Computed values

the gas-phase dissociative ionization e⁻ + ZrCl3(SMe) → ZrCl3 + SMe⁺ + 2 e⁻ was studied in PBE0-D3(BJ)//ωB97X-D3(BJ) (remark: not checked against measurements), where its thermochemical onset at 0 K equals 12.65 eV.
the process e⁻ + SnCl$_{2}$(C$_{2}$H$_{4}$) → SnCl$_{2}$⁻ + C$_{2}$H$_{4}$ (DEA, gas phase) was studied in CCSD(T)//ωB97X-D3(BJ) (remark: not checked against measurements), where its thermochemical onset at 0 K equals -1.28 eV.
the gas-phase dissociative electron attachment e⁻ + AlMe2(iBu) → AlMe(iBu) + CH3⁻ was studied in CCSD(T)//ωB97X-D3(BJ) (remark: not checked against measurements), where its thermochemical onset at 0 K equals 3.49 eV.
the gas-phase electron-impact dissociative ionization GaBr$_{3}$(C$_{2}$H$_{4}$) + e⁻ → C$_{2}$H$_{4}$⁺ + GaBr$_{3}$ + 2e⁻ was studied in CCSD(T)//ωB97X-D3(BJ) (remark: not checked against measurements), where its thermochemical onset at 0 K equals 10.84 eV.
Within r²SCAN-D4//ωB97X-D3(BJ), the gas-phase dissociative ionization e⁻ + NEtMe2 → CH3N(CH2)CH2CH3⁺ + H + 2 e⁻ (parent molecule: ethyldimethylamine) is found to have a thermochemical onset at 0 K of 9.22 eV.
Within PBE0-D3(BJ)//ωB97X-D3(BJ), the gas-phase dissociative electron attachment e⁻ + CoCl2(NHMe2) → CoCl2⁻ + HNMe2 (remark: not checked against measurements) is found to have a thermochemical onset at 0 K of -1.10 eV.
the gas-phase dissociative electron attachment e⁻ + InMe(SMe) → In(SMe) + CH3⁻ was studied in PBE0-D3(BJ)//ωB97X-D3(BJ) (remark: not checked against measurements), where its thermochemical onset at 0 K equals 0.98 eV.
the gas-phase electron-impact dissociative ionization e + SnF$_{3}$ → SnF$_{2}$⁺ + F + 2e was studied in r²SCAN-D4//ωB97X-D3(BJ) (remark: not checked against measurements), where its thermochemical onset at 0 K equals 13.67 eV.
the gas-phase dissociative ionization e⁻ + AlMe(OSiH3) → AlMe⁺ + SiH3O + 2 e⁻ was studied in PBE0-D3(BJ)//ωB97X-D3(BJ) (remark: not checked against measurements), where its thermochemical onset at 0 K equals 11.87 eV.
the gas-phase dissociative ionization e⁻ + TaMeCl → TaMe + Cl⁺ + 2 e⁻ was studied in CCSD(T)//ωB97X-D3(BJ) (remark: not checked against measurements; a ground state's spin is unsure), where its thermochemical onset at 0 K equals 17.62 eV.
the gas-phase ion-pair formation e⁻ + Mo(C2H4) → Mo⁻ + C2H4⁺ + e⁻ was studied in ωB97M-V//ωB97X-D3(BJ) (remark: not checked against measurements), where its thermochemical onset at 0 K equals 10.33 eV.
Within r²SCAN-D4//ωB97X-D3(BJ), the gas-phase EI fragmentation pathway CoH$_{2}$Cl + e⁻ → CoH$_{2}$ + Cl⁺ + 2e⁻ (remark: not checked against measurements; a ground state's spin is unsure; a species has a lower, rearranged form) is found to have a thermochemical onset at 0 K of 15.89 eV.
Within CCSD(T)//ωB97X-D3(BJ), the gas-phase EI fragmentation pathway CHF$_{2}$CHF + e⁻ → CHF$_{2}$CF + H⁺ + 2e⁻ (parent molecule: 1,2,2-trifluoroethyl radical) (remark: not checked against measurements) is found to have a thermochemical onset at 0 K of 17.62 eV.
Within B2GP-PLYP-D3(BJ)//ωB97X-D3(BJ), the gas-phase dissociative electron attachment e⁻ + MgMe2 → MgMe⁻ + CH3 (remark: not checked against measurements) is found to have a thermochemical onset at 0 K of 1.85 eV.
Within ωB97M-V//ωB97X-D3(BJ), the dipolar dissociation (DD) channel e⁻ + CHF$_{2}$CF$_{2}$CHF$_{2}$ → F⁻ + [CHF$_{2}$CFCHF$_{2}$]⁺ + e⁻ (gas phase) (parent molecule: 1,1,2,2,3,3-hexafluoropropane) (remark: not checked against measurements) is found to have a thermochemical onset at 0 K of 10.99 eV.
the gas-phase dissociative ionization e⁻ + Si(OH)2(OEt)2 → Si(OH)2(OEt) + OEt⁺ (rearranged) + 2 e⁻ was studied in r²SCAN-D4//ωB97X-D3(BJ) (remark: not checked against measurements), where its thermochemical onset at 0 K equals 11.37 eV.
Within r²SCAN-D4//ωB97X-D3(BJ), gas-phase dissociative attachment (e + YCl$_{3}$(PH$_{3}$) → Cl + YCl$_{2}$(PH$_{3}$)⁻, anion made up of weakly associated fragments) (remark: not checked against measurements; a ground state's spin is unsure) is found to have a thermochemical onset at 0 K of 4.86 eV.
the gas-phase dissociative ionization e⁻ + SnMe(OH)3 → SnMe(OH)2⁺ + OH + 2 e⁻ was studied in B2GP-PLYP-D3(BJ)//ωB97X-D3(BJ) (remark: not checked against measurements), where its thermochemical onset at 0 K equals 11.09 eV.
Within r²SCAN-D4//ωB97X-D3(BJ), the gas-phase dissociative electron attachment e⁻ + MgMe(NH2) → MgMe⁻ + NH2 (remark: not checked against measurements) is found to have a thermochemical onset at 0 K of 2.62 eV.
H⁻ formation from CF$_{3}$CH=CHF by gas-phase DEA with CF$_{3}$CCHF as the neutral co-product (parent molecule: (E)-1,3,3,3-tetrafluoropropene) was studied in B2GP-PLYP-D3(BJ)//ωB97X-D3(BJ) (remark: not checked against measurements), where its thermochemical onset at 0 K equals 4.44 eV.
the gas-phase ion-pair formation e⁻ + AlCpCl → AlCl⁺ + Cp⁻ + e⁻ was studied in CCSD(T)//ωB97X-D3(BJ) (remark: not checked against measurements), where its thermochemical onset at 0 K equals 8.98 eV.
Within B2GP-PLYP-D3(BJ)//ωB97X-D3(BJ), the gas-phase dissociative electron attachment e⁻ + C2H3F → CH2=CF⁻ + H (parent molecule: fluoroethylene) (remark: not checked against measurements) is found to have a thermochemical onset at 0 K of 3.27 eV.
Within B2GP-PLYP-D3(BJ)//ωB97X-D3(BJ), the gas-phase reaction e + AuI → I⁺ + Au + 2e (remark: not checked against measurements; includes a large, rough spin-orbit shift) is found to have a thermochemical onset at 0 K of 12.58 eV.
Within r²SCAN-D4//ωB97X-D3(BJ), the gas-phase dissociative electron attachment e⁻ + PMe2(OtBu) → PMe(OtBu)⁻ + CH3 (remark: not checked against measurements) is found to have a thermochemical onset at 0 K of 2.36 eV.